Within DFT (PBEsol), the (110) surface of half-Heusler LiInSn (space group #216) (4.7-Å-thick slab) is found to have an avg. NN distance rNN of 2.881 Å, a film thickness t from the outermost nuclear positions of 2.952 Å and a separation of the closest pair of atoms of 2.858 Å.
α-quartz SiO2 (space group P3221) was studied in DFT (PBE) (remark: doubtful), where its avg. NN distance rNN equals 1.636 Å.
The (110) surface of tetragonal Fe2CoPd (space group #123) (5.8-Å-thick slab) was studied in DFT (PBE), where its avg. NN distance rNN equals 2.464 Å, its film thickness t from the outermost nuclear positions equals 3.944 Å and its separation of the closest pair of atoms equals 2.370 Å.
The (010) surface of monoclinic ordered Ta0.5Nb0.5P2 (space group #8) (9.7-Å-thick slab) was studied in DFT (PBEsol), where its avg. NN distance rNN equals 2.400 Å, its film thickness t from the outermost nuclear positions equals 8.182 Å and its separation of the closest pair of atoms equals 2.173 Å.
Within DFT (PBEsol), the (001) surface of W2MoSiGe5 (space group C2) (6.7 Å film) is found to have an avg. NN distance rNN of 2.555 Å, a film thickness t from the outermost nuclear positions of 4.813 Å and a separation of the closest pair of atoms of 2.441 Å.
Within DFT (PBEsol), the (110) surface of cubic indium(III) nitride (space group #216) (10.6-Å-thick slab) is found to have an avg. NN distance rNN of 2.120 Å, a film thickness t from the outermost nuclear positions of 8.931 Å and a separation of the closest pair of atoms of 2.061 Å.
The (10-10) surface of rhombohedral cobalt(III) fluoride (space group #167) (4.4-Å-thick slab) was studied in DFT (PBE) (remark: not the ground state), where its avg. NN distance rNN equals 1.861 Å, its film thickness t from the outermost nuclear positions equals 4.997 Å and its separation of the closest pair of atoms equals 1.729 Å.
Within DFT (PBEsol), the (11-20) surface of trigonal PbSi5 (space group #156) (4.0-Å-thick slab) is found to have an avg. NN distance rNN of 2.461 Å, a film thickness t from the outermost nuclear positions of 3.136 Å and a separation of the closest pair of atoms of 2.339 Å.
The (100) surface of orthorhombic rhodium ditelluride (space group #58) (13.5-Å-thick slab) was studied in DFT (PBEsol), where its avg. NN distance rNN equals 2.584 Å, its film thickness t from the outermost nuclear positions equals 13.03 Å and its separation of the closest pair of atoms equals 2.503 Å.
Within DFT (PBE), the (010) surface of PbSn3O8 (space group Cmmm) (10.4 Å film) is found to have an avg. NN distance rNN of 2.068 Å, a film thickness t from the outermost nuclear positions of 9.586 Å and a separation of the closest pair of atoms of 2.013 Å.
Within DFT (PBEsol), the (0001) surface of ilmenite cadmium metastannate (5.0-Å-thick slab) is found to have an avg. NN distance rNN of 2.081 Å, a film thickness t from the outermost nuclear positions of 3.158 Å and a separation of the closest pair of atoms of 2.074 Å.
The (100) surface of tetragonal AuCuIn4 (space group #97) (13.6-Å-thick slab) was studied in DFT (PBEsol), where its avg. NN distance rNN equals 2.748 Å, its film thickness t from the outermost nuclear positions equals 12.28 Å and its separation of the closest pair of atoms equals 2.654 Å.
The (10-10) surface of hcp strontium (14.5-Å-thick slab) was studied in DFT (PBEsol), where its avg. NN distance rNN equals 4.131 Å, its film thickness t from the outermost nuclear positions equals 12.02 Å and its separation of the closest pair of atoms equals 4.102 Å.
The (11-20) surface of trigonal ordered Sc0.5Ga0.5N (space group #156) (10.2-Å-thick slab) was studied in DFT (PBE), where its avg. NN distance rNN equals 1.966 Å, its film thickness t from the outermost nuclear positions equals 8.694 Å and its separation of the closest pair of atoms equals 1.872 Å.
The (110) surface of sinoite (disilicon dinitride oxide) (9.4-Å-thick slab) was studied in DFT (PBEsol), where its avg. NN distance rNN equals 1.656 Å, its film thickness t from the outermost nuclear positions equals 7.836 Å and its separation of the closest pair of atoms equals 1.608 Å.
A two-dimensional crystal of orthorhombic MoReS4 (space group #51) (1 monolayer) was studied in PBE+D3(BJ), where its avg. NN distance rNN equals 2.389 Å, its vertical height h between the lowest and highest atoms equals 3.310 Å, its lattice parameter a equals 3.097 Å and its lattice constant b equals 5.488 Å.
Within PBE+D3(BJ), a two-dimensional crystal of rhombohedral ordered GaTe0.5Se0.5 (space group #160) (1 monolayer) is found to have an avg. NN distance rNN of 2.514 Å, a vertical height h between the lowest and highest atoms of 4.908 Å and a lattice parameter a of 3.930 Å.
A (110) film of GaSb (about 13 Å thick, with P for the outermost Sb) was studied in DFT (PBE), where its avg. NN distance rNN equals 2.554 Å, its vertical height h between the lowest and highest atoms equals 10.72 Å and its distance from a substituted site to the nearest host atom in the film equals 2.381 Å.
Within PBE+D3(BJ), a sheet of MoSSe (space group P63mc) (3 layers) is found to have an avg. NN distance rNN of 2.446 Å, a vertical height h between the lowest and highest atoms of 15.69 Å and an average spacing between adjacent layers of 6.221 Å.
The (010) surface of TaVO5 (space group P21/m) (7.4 Å film) was studied in DFT (PBEsol), where its avg. NN distance rNN equals 1.775 Å, its film thickness t from the outermost nuclear positions equals 6.296 Å and its separation of the closest pair of atoms equals 1.613 Å.
The (010) surface of monoclinic GeSi4C (space group #8) (3.6-Å-thick slab) was studied in DFT (PBEsol), where its avg. NN distance rNN equals 1.981 Å, its film thickness t from the outermost nuclear positions equals 2.791 Å and its separation of the closest pair of atoms equals 1.785 Å.
Within DFT (PBE), the (100) surface of monoclinic NiCu6 (space group #12) (4.2-Å-thick slab) is found to have an avg. NN distance rNN of 2.478 Å, a film thickness t from the outermost nuclear positions of 3.334 Å and a separation of the closest pair of atoms of 2.450 Å.
The (010) surface of monoclinic ordered Hf0.5Zr0.5O2 (space group #7) (5.0-Å-thick slab) was studied in DFT (PBEsol), where its avg. NN distance rNN equals 1.999 Å, its film thickness t from the outermost nuclear positions equals 4.186 Å and its separation of the closest pair of atoms equals 1.950 Å.
Within DFT (PBE), the (110) surface of orthorhombic ordered Ge0.5Si0.5O2 (space group #20) (10.2-Å-thick slab) is found to have an avg. NN distance rNN of 1.667 Å, a film thickness t from the outermost nuclear positions of 6.911 Å and a separation of the closest pair of atoms of 1.630 Å.